Calculated properties

## AlSb (space group F-43m), P on Al's site, charge +1, 1 unpaired electron, no free-carrier scattering, 1e20 defects/cm³
r2SCAN + T-matrix and Boltzmann transport results
remark: this method missed its lab check on dopants that give free carriers; the defect's scattering is probably a little low; leaves out scattering by the defect's spin or reorientation
lattice thermal conductivity at 200 K: 32.8 W/(m K)
lattice thermal conductivity at 400 K: 20.4 W/(m K)
lattice thermal conductivity at 600 K: 14.7 W/(m K)

## ferroelectric o-phase (Pca21) ZrO2 (001) layer between two grounded Mo (110) contacts, 8 cation planes thick, bcc Mo strained to fit the film, abrupt single-domain model, polarization counted from cubic fluorite, with 1 O removed for each outermost cation at its top interface, at the bottom electrode
TASK on r2SCAN+rVV10 geometries results
remark: the same calculation in r2SCAN+rVV10 missed its lab check; includes any change in the interface's bonding
change in the electron barrier on polarization switching (pointing away from the electrode minus toward it): -0.14 eV

## ScAl (space group Pm-3m), free-standing 2.87 nm thick (100) film, 17 atomic layers, both faces Al-terminated, 300 K, current along [010]
r²SCAN results
remark: not checked against measurements
ballistic conductance per width: 13.3 G₀/nm
ballistic conductance per cross-sectional area: 0.360 ×10¹⁵ S/m²
ratio to the bulk's ballistic conductance per area: 0.948
ratio to the bulk's conductivity (at the same constant relaxation time): 0.910

## bare tetragonal W2N(001), of the β-Mo2N type, ordered monolayer of the phosphonic acid C6H7O3P (R-PO(OH)2 → RPO3H* + ½ H2, R = phenyl), surface density 3.64 molecules per nm², 2 in each cell
optB88-vdW on rev-vdW-DF2 geometries results
remark: not checked against measurements; noisy by about 0.05 eV
work function of the uncoated surface: 4.23 eV

## amorphous InGaZnO4 with a low mass density of 5.53 g cm⁻³, O atom (bonded to 3 In and 1 Zn; 3.80 Å from the defect) at an O vacancy with one H 2.5 Å away (charge -1; as H on metal; the missing O was bonded to 4 In; the metals nearest to the vacant site are In at 1.9 Å, In at 2.0 Å, In at 2.5 Å, In at 2.7 Å and Ga at 3.6 Å)
LAK on r2SCAN geometries results
remark: such values missed their lab check; a learned potential made the glass; metals trap two of the electrons, and in HSE06 such forms are almost never as stable as charge +1; includes a lasting rearrangement of the glass
quadrupole coupling C_Q of ¹⁷O: -1.30 MHz

## Ni(CH2CHCH2)* → Ni(CH2CHCH)* + H* on the Al-terminated Ni2Al3(10-11) surface
harmonic transition-state theory on r2SCAN+rVV10//rev-vdW-DF2 results
remark: the same calculation in rev-vdW-DF2 missed its lab check on barriers
log10 of the forward rate constant in s⁻¹ (200 °C): 2.7
log10 of the forward rate constant in s⁻¹ (300 °C): 4.4
log10 of the forward rate constant in s⁻¹ (400 °C): 5.6
log10 of the backward rate constant in s⁻¹ (300 °C, per site at unit coverages): 4.8

## dissociation of [Sn(H3SiO4)(H2O)3]⁺ into [Sn(H3SiO4)(OH)(H2O)2] and H⁺ in aqueous solution, ligand, in any protonation state: silicate
PBE0-D3(BJ)/SMD//B3LYP-D4 with 12 explicit outer waters results
remark: the same calculation in ωB97M-V/SMD missed its lab check; the method's mean absolute error on like measurements is 2.2 log units
pKa at 25 °C: 3.0

## scission of SiH3N(CH3)2* into N(CH3)2* and SiH3* on Si-terminated TiSi2 (111) in the C54 structure, precovered with 10.3 Cl atoms per nm², simulation cell of 1.36 nm² in the surface plane
harmonic transition-state theory on optB88-vdW//rev-vdW-DF2 results
remark: the same calculation in rev-vdW-DF2 missed its lab check on clean surfaces' barriers; the layer has a lower arrangement that the search missed; the barrier may be too high, as the path starts above the reactants' lowest state; the surface itself rearranges; counts from the reactant's rearranged layer; the top may be too high, as its layer is in a higher form than the reactant's; may include a further rebuilding of the surface; DFT didn't follow the whole path; may be too fast, as any rise to the separated fragments isn't counted
log10 of the reaction probability per collision from the gas (300 °C, if the layer doesn't block it): -25.5

## one F atom replacing one O atom in amorphous In-Ga-Zn oxide (In:Ga:Zn atomic ratio 1:1:4), averaged across sites
HISS results
remark: a learned potential made the glass; not checked against measurements; the sites that gave a value needn't be typical
Fermi level, counted upwards from the conduction band minimum, at which the ion takes two electrons and parts into a neutral O vacancy and a distant ion (charge +1): 0.31 eV

## monoclinic ZrO2 (space group P21/c), platinum replacing zirconium, charge +2, spin 1, about C1 symmetry, nucleus: Zr with 7 O at 2.05 to 2.28 Å, 3.72 Å from the atom with the most spin
r2SCAN on HSE06 geometries results
remark: not checked against measurements; a lower, rearranged state exists
quadrupole coupling eQVzz/h of ⁹¹Zr: -19.0 MHz

## 4H-SiC (space group P63mc), gallium–sulfur complex (Ga_Si–S_C), most favourable atomic arrangement for each defect charge
HSE results
remark: not checked against measurements
lowest principal value of the elastic dipole (positive if it expands the crystal) (charge 0): 17.2 eV
middle principal value of the elastic dipole (positive if it expands the crystal) (charge 0): 21.0 eV
highest principal value of the elastic dipole (positive if it expands the crystal) (charge 0): 22.8 eV

## antiferrodistortive TiSrO3, osmium replacing titanium, charge +2, spin 1, about C1 symmetry, nucleus: Os with 6 O at 1.87 to 1.96 Å, part of the defect and with the most spin
PBEsol on HSE06 geometries results
remark: transition-metal guests' couplings missed their lab check; some of the distortion may be the host's own; the orbital term is left out, and may be large; the isotropic part lacks core polarization
axial ¹⁸⁹Os hyperfine coupling b (A∥ = a + 2b): 33.9 MHz

## F-43m InAs host with yttrium incorporated at 1.56% of the indium lattice positions (2.8×10²⁰ cm⁻³), non-SOC calculation, ordered array of charge-neutral dopants, undoped r2SCAN+rVV10 cell parameters
TASK on r2SCAN geometries results
remark: not checked against measurements
mean energy of the Y d level in the conduction band (above the valence band edge): 2.72 eV
bottom of the Y d level in the conduction band (above the valence band edge): 2.60 eV
top of the Y d level in the conduction band (above the valence band edge): 2.88 eV
filling of the Y d level in the conduction band: 0.0 %
share on Y of the Y d level in the conduction band: 36 %

## w-AlN, germanium–lithium complex (Ge_Al–Li_Al), charge 0, spin 1/2, about Cs symmetry, nucleus: N with 4 Al at 1.89 to 1.90 Å, 2.88 Å from the atom with the most spin
r2SCAN on HSE06 geometries results
quadrupole coupling eQVzz/h of ¹⁴N: 0.20 MHz
net spin on the atom (in its Voronoi cell): 0.047 electrons

## Pt_2 on clean RuO2(110), minimum-energy configuration found, non-reacted with the surface
r2SCAN+rVV10 results
remark: this method missed its lab check; the slab's magnetism may be an artefact
binding energy per atom against isolated adatoms (positive if bound): 0.63 eV
energy to detach one atom as an isolated adatom: 1.27 eV
energy per atom relative to the bulk metal: 2.01 eV
binding energy per atom against free atoms (positive if bound): 4.10 eV

## Ga2O3 (amorphous), O atom (bonded to 3 Ga; 3.26 Å from the defect) at interstitial H (charge -1; as H on metal; nearest metals Ga at 1.5 Å, Ga at 2.6 Å, Ga at 2.6 Å, Ga at 2.7 Å and Ga at 3.4 Å)
r²SCAN results
remark: not checked against measurements; a learned potential made the glass; usually not the lowest form at this charge; without the cell's charged background, about 0.2 eV higher per unit of positive charge; with the core hole its sign may differ
initial-state O 1s binding-energy shift (relative to its element's mean in the defect-free film): 0.54 eV
initial-state O 1s binding-energy shift (relative to the same atom without the defect): 0.09 eV

## diamond cubic Si (space group Fd-3m), gold–lithium complex (Au_Si–Li_i), charge 0, spin 1, about C3v symmetry, nucleus: Si with 4 Si at 2.35 to 2.36 Å, 3.84 Å from the atom with the most spin, mean of 6 alike
r2SCAN on HSE06 geometries results
remark: the ground state is unsure; the isotropic part lacks core polarization
isotropic ²⁹Si hyperfine coupling a: -6.66 MHz
axial ²⁹Si hyperfine coupling b (A∥ = a + 2b): -1.66 MHz

## single In adatom on bare CoSi2(111), ending in a Si-Co-Si trilayer
transition-state theory on r2SCAN+rVV10 results
remark: this method missed its lab check on barriers
rate per path of hopping in the easiest direction (25 °C): 110000 s⁻¹
rate per path of hopping in the easiest direction (100 °C): 3.4e+06 s⁻¹
rate per path of hopping in the easiest direction (250 °C): 1.7e+08 s⁻¹
rate per path of hopping in the easiest direction (400 °C): 1.5e+09 s⁻¹

## amorphous ZrF4, reaction ZrBr4* → Zr vacancy + ZrBr4(g) at a top Zr atom (originally bonded to 6 F), 1.39 nm² cell
r2SCAN+rVV10 results
remark: not checked against measurements; a state may be metastable; one site of one small amorphous model
desorption energy of the etch product: 1.19 eV

## zinc-blende InP (space group F-43m), chromium replacing indium, M_tot = 3 μ_B at q = 0, M_tot = 4 μ_B at q = -1
r2SCAN + one-dimensional multiphonon theory with HSE06 coupling results
remark: from an extrapolated curve; other routes probably dominate; such values missed their lab check badly, and real capture can be far faster
direct multiphonon capture cross-section at 300 K (electron capture at charge 0): 8.3e-20 cm²
direct multiphonon capture cross-section at 300 K (hole capture at charge -1): 1.9e-22 cm²

## α-cristobalite SiO2(101) with 4.9 single silanols per nm², band of the O-H stretch of weakly hydrogen-bonded OH bonded to Si (the higher in wavenumber of 2 such; 2 modes per cell) at the reacting site before the step O-H* + SiMe2(NMe2)2 → O-SiMe(NMe2)2* + CH4, 1.6 nm² cell
rev-vdW-DF2 results
mean length of the stretching bonds: 0.976 Å

## gas-phase silylation reaction HfF4 + SiHCl3 → Hf(SiCl3)F3 + HF
transition-state theory with Eckart tunneling on ωB97M-V//ωB97X-D3(BJ) results
remark: not checked against measurements
log10 of the reaction probability per collision (100 °C, high-pressure limit): -32.3
log10 of the reaction probability per collision (200 °C, high-pressure limit): -26.5
log10 of the reaction probability per collision (300 °C, high-pressure limit): -22.7
log10 of the reaction probability per collision (400 °C, high-pressure limit): -20.0

## amorphous Ga-Zn oxide (Ga:Zn = 5:1), O atom (bonded to 3 Ga; 1.42 Å from the defect) at an O vacancy (charge +2; the missing O was bonded to 3 Ga; nearest metals Ga at 1.6 Å, Ga at 2.2 Å, Ga at 2.6 Å, Ga at 3.3 Å and Ga at 3.4 Å)
r²SCAN results
remark: such values missed their lab check; a learned potential made the glass; includes a lasting rearrangement of the glass
quadrupole coupling C_Q of ¹⁷O: 5.71 MHz
field-gradient asymmetry η: 0.89

## ordered Mg0.75Cd0.25Te (space group P-43m), iridium replacing magnesium, atomically ordered alloy
HSE results
remark: a charge may not be stable
highest stable charge: 2 e